Simulation summary

amorphous InGaZnO4 of low density (4.75 g/cm³), Zn atom (neighbours O at 1.92, 1.97, 2.00 and 2.00 Å; nearest metal Zn at 3.17 Å; 3.14 Å from the defect) at an O vacancy holding one H (charge 0; as H on metal; the missing O was bonded to 2 In and 1 Ga; nearest metals Ga at 1.8 Å, In at 2.0 Å, In at 3.0 Å, Zn at 3.1 Å and In at 3.8 Å) / HSE06 on r2SCAN geometries (remark: a learned potential made the glass; this form is never the stable one in HSE06) / integrated s spin density within the atom's PAW sphere 0.002 electrons / p contribution to the atom's net spin in its projector augmented-wave (PAW) sphere 0.002 electrons / atomic d spin population ρ$_d$ within the PAW radius 0.002 electrons